Simulation summary

low-density a-InGaZnO4 model with ρ = 5.24 g·cm⁻³, Ga atom (bonded to 5 O; 3.79 Å from the defect) at an O vacancy (charge +2; the missing O was bonded to 2 In and 2 Zn; nearest metals In at 2.0 Å, Zn at 2.2 Å, Zn at 2.3 Å, Ga at 3.4 Å and Ga at 3.8 Å) by HSE06 on r2SCAN geometries (remark: such values missed their lab check; a learned potential made the glass; includes a lasting rearrangement of the glass) => C_Q(⁷¹Ga) -15.9 MHz
In-Ga-Zn oxide (amorphous, 2:3:1 metal atomic ratio), Ga atom (bonded to 4 O; 2.92 Å from the defect) at interstitial H (charge -1; as H on metal; nearest metals In at 1.8 Å, In at 2.1 Å, Ga at 2.9 Å, In at 3.0 Å and Ga at 3.4 Å) by DFT-r2SCAN (remark: such values missed their lab check; a learned potential made the glass; usually not the lowest form at this charge) => C_Q(⁷¹Ga) 12.3 MHz, asymmetry parameter of the nuclear quadrupole interaction 0.87
amorphous In-Ga-Zn oxide (In:Ga:Zn = 1:3:2), Ga atom (bonded to 5 O; 3.99 Å from the defect) at interstitial H (charge -1; as H on metal; nearest metals Ga at 1.5 Å, Zn at 2.6 Å, Ga at 3.0 Å, Ga at 3.0 Å and Ga at 3.1 Å) by HSE06 on r2SCAN geometries (remark: such values missed their lab check; a learned potential made the glass; usually not the lowest form at this charge) => C_Q(⁷¹Ga) -13.2 MHz
non-crystalline Ga2O3, Ga atom (bonded to 5 O; to 4 O without the defect; 3.95 Å from the defect) at an O vacancy (charge 0; the missing O was bonded to 3 Ga; nearest metals Ga at 1.5 Å, Ga at 1.7 Å, Ga at 2.2 Å, Ga at 3.3 Å and Ga at 3.5 Å) by HSE06 on r2SCAN geometries (remark: such values missed their lab check; a learned potential made the glass) => C_Q(⁷¹Ga) 11.1 MHz
In-Ga-Zn oxide (amorphous, 2:1:1 metal atomic ratio), Ga atom (bonded to 4 O; 2.95 Å from the defect) at interstitial H (charge -1; as a hydroxyl; nearest metals In at 2.7 Å, In at 2.8 Å, In at 2.9 Å, Ga at 2.9 Å and Ga at 2.9 Å) by HSE06 on r2SCAN geometries (remark: such values missed their lab check; a learned potential made the glass; metals trap two of the electrons, and in HSE06 such forms are almost never as stable as charge +1; includes a lasting rearrangement of the glass) => C_Q(⁷¹Ga) 13.5 MHz
a-GaZnO (Ga:Zn = 5:1), Ga atom (bonded to 5 O; 3.98 Å from the defect) at interstitial H (charge -1; as a hydroxyl; nearest metals Ga at 2.4 Å, Ga at 2.4 Å, Zn at 2.9 Å, Ga at 2.9 Å and Ga at 3.3 Å) by HSE06 on r2SCAN geometries (remark: such values missed their lab check; a learned potential made the glass; metals trap two of the electrons, and in HSE06 such forms are almost never as stable as charge +1) => C_Q(⁷¹Ga) -17.8 MHz
amorphous In-Ga-Zn oxide (In:Ga:Zn = 1:3:6), Ga atom (with a share of the trapped electrons; neighbours O at 1.89, 1.92 and 1.97 Å; nearest metal Ga at 2.41 Å; 1.69 Å from the defect) at an O vacancy holding one H (charge -1; as H on metal; the missing O was bonded to 1 In, 2 Ga and 1 Zn; nearest metals Ga at 1.7 Å, Ga at 1.7 Å, Zn at 1.9 Å, In at 2.6 Å and Ga at 3.2 Å) by DFT-r2SCAN (remark: such values missed their lab check; a learned potential made the glass; metals trap two of the electrons, and in HSE06 such forms are almost never as stable as charge +1) => C_Q(⁷¹Ga) -20.6 MHz, asymmetry parameter of the nuclear quadrupole interaction 0.27
In-Ga-Zn oxide (amorphous, 1:2:1 metal atomic ratio), Ga atom (bonded to 4 O at 1.83 to 1.91 Å) (the lower in coupling of 2 such), defect-free, quenched sample 3 by DFT-r2SCAN (remark: such values missed their lab check; a learned potential made the glass) => C_Q(⁷¹Ga) 19.1 MHz, asymmetry parameter of the nuclear quadrupole interaction 0.20
amorphous In-Ga-Zn oxide (In:Ga:Zn = 1:1:4), Ga atom (bonded to 4 O; 3.94 Å from the defect) at an O vacancy (charge +2; the missing O was bonded to 1 In, 1 Ga and 1 Zn; nearest metals In at 2.2 Å, Zn at 2.3 Å, Ga at 2.8 Å, Zn at 3.1 Å and Zn at 3.4 Å) by DFT-r2SCAN (remark: such values missed their lab check; a learned potential made the glass) => C_Q(⁷¹Ga) -18.2 MHz, asymmetry parameter of the nuclear quadrupole interaction 0.20
In-Ga-Zn oxide (amorphous, 1:4:1 metal atomic ratio), Ga atom (bonded to 4 O at 1.83 to 1.96 Å), defect-free, quenched sample 2 by DFT-r2SCAN (remark: such values missed their lab check; a learned potential made the glass) => C_Q(⁷¹Ga) 22.6 MHz, asymmetry parameter of the nuclear quadrupole interaction 0.21
a-InGaO (In:Ga = 1:1), Ga atom (bonded to 5 O; to 6 O without the defect; 3.37 Å from the defect) at an O vacancy holding one H (charge -1; as H on metal; the missing O was bonded to 3 In and 1 Ga; nearest metals In at 2.0 Å, Ga at 2.1 Å, In at 2.2 Å, In at 2.4 Å and Ga at 3.2 Å) by DFT-r2SCAN (remark: such values missed their lab check; a learned potential made the glass; it may ionize in a larger cell; metals trap two of the electrons, and in HSE06 such forms are almost never as stable as charge +1) => C_Q(⁷¹Ga) 16.8 MHz, asymmetry parameter of the nuclear quadrupole interaction 0.80
In-Ga-Zn oxide (amorphous, 3:1:2 metal atomic ratio), Ga atom (bonded to 4 O; 3.25 Å from the defect) (the lower in coupling of 2 such) at interstitial H (charge -1; as a hydroxyl; nearest metals Zn at 2.2 Å, In at 2.5 Å, In at 2.7 Å, Ga at 3.3 Å and Ga at 3.3 Å) by HSE06 on r2SCAN geometries (remark: such values missed their lab check; a learned potential made the glass; the structure isn't a minimum in HSE06; it may ionize in a larger cell; metals trap two of the electrons, and in HSE06 such forms are almost never as stable as charge +1; includes a lasting rearrangement of the glass) => C_Q(⁷¹Ga) -16.7 MHz
a-InGaO (In:Ga = 3:1), Ga atom (bonded to 4 O at 1.83 to 1.88 Å) (the higher in coupling of 2 such), defect-free, quenched sample 2 by HSE06 on r2SCAN geometries (remark: such values missed their lab check; a learned potential made the glass) => C_Q(⁷¹Ga) 18.3 MHz
In-Ga-Zn oxide (amorphous, 2:2:1 metal atomic ratio), Ga atom (bonded to 4 O at 1.81 to 1.90 Å) (the lower in coupling of 2 such), defect-free, quenched sample 1 by HSE06 on r2SCAN geometries (remark: such values missed their lab check; a learned potential made the glass) => C_Q(⁷¹Ga) -17.0 MHz
amorphous In-Ga oxide (In:Ga = 1:5), Ga atom (bonded to 4 O at 1.81 to 1.89 Å), defect-free, quenched sample 1 by DFT-r2SCAN (remark: such values missed their lab check; a learned potential made the glass) => C_Q(⁷¹Ga) 23.6 MHz, asymmetry parameter of the nuclear quadrupole interaction 0.67
In-Ga-Zn oxide (amorphous, 2:1:2 metal atomic ratio), Ga atom (bonded to 4 O; 3.62 Å from the defect) at an O vacancy (charge 0; the missing O was bonded to 1 In and 3 Zn; nearest metals Zn at 1.5 Å, Zn at 1.6 Å, In at 2.0 Å, Zn at 3.1 Å and Ga at 3.6 Å) by DFT-r2SCAN (remark: such values missed their lab check; a learned potential made the glass) => C_Q(⁷¹Ga) -11.5 MHz, asymmetry parameter of the nuclear quadrupole interaction 0.54
a-GaZnO (Ga:Zn = 1:1), Ga atom (bonded to 4 O; 2.68 Å from the defect) at an O vacancy holding one H (charge +1; as H on metal; the missing O was bonded to 3 Ga; nearest metals Ga at 1.7 Å, Ga at 2.0 Å, Ga at 2.7 Å, Zn at 3.2 Å and Zn at 3.2 Å) by DFT-r2SCAN (remark: such values missed their lab check; a learned potential made the glass) => C_Q(⁷¹Ga) 20.6 MHz, asymmetry parameter of the nuclear quadrupole interaction 0.45
amorphous In-Ga-Zn oxide (In:Ga:Zn = 5:1:3), Ga atom (with a share of the trapped electrons; neighbours O at 1.87, 1.87 and 1.98 Å; nearest metal In at 2.71 Å; 2.09 Å from the defect) at an O vacancy holding one H (charge -1; as H on metal; the missing O was bonded to 1 Ga and 2 Zn; nearest metals Zn at 2.0 Å, Zn at 2.0 Å, Ga at 2.1 Å, In at 2.6 Å and Ga at 3.3 Å) by DFT-r2SCAN (remark: such values missed their lab check; a learned potential made the glass; metals trap two of the electrons, and in HSE06 such forms are almost never as stable as charge +1; the sign means little, as η is near 1) => C_Q(⁷¹Ga) 14.5 MHz, asymmetry parameter of the nuclear quadrupole interaction 0.93
a-InGaO (In:Ga = 1:2), Ga atom (bonded to 4 O at 1.79 to 1.91 Å), defect-free, quenched sample 2 by LAK on r2SCAN geometries (remark: such values missed their lab check; a learned potential made the glass; the sign means little, as η is near 1) => C_Q(⁷¹Ga) -18.4 MHz
a-GaZnO (Ga:Zn = 2:1), Ga atom (bonded to 4 O at 1.80 to 1.89 Å) (the lower in coupling of 2 such), defect-free, quenched sample 2 by DFT-r2SCAN (remark: such values missed their lab check; a learned potential made the glass) => C_Q(⁷¹Ga) -23.3 MHz, asymmetry parameter of the nuclear quadrupole interaction 0.60
In-Ga-Zn oxide (amorphous, 1:1:2 metal atomic ratio), Ga atom (bonded to 4 O at 1.85 to 1.92 Å), defect-free, quenched sample 3 by r2SCAN with semicore states (remark: such values missed their lab check; a learned potential made the glass) => C_Q(⁷¹Ga) 18.7 MHz